When Y on Hf's site near the interface of monoclinic HfO2(001) on amorphous SiO2 (0.9 Å from interface 2 on the m-HfO2 side, 7-fold O-coordinated site) is calculated with HISS (remark: one site in one model; shallow levels aren't counted), the favoured charge state with the Fermi level at the valence band edge of monoclinic HfO2 is 1 e and the charge state of lowest formation energy, Fermi level at the CBM of monoclinic HfO2 is -1 e.